Calculated properties

We ran GGA-PBE on HgGa2S4 (Ama2) and found that its mh* (harmonic average over directions) is 0.466 m0.
We ran r2SCAN+rVV10 on tetragonal SrAl₂TiO₆ (P4/mmm) (using the SrAl₂ZrO₆ cell parameters) and found that its mh* (harmonic average over directions) is 0.675 m0.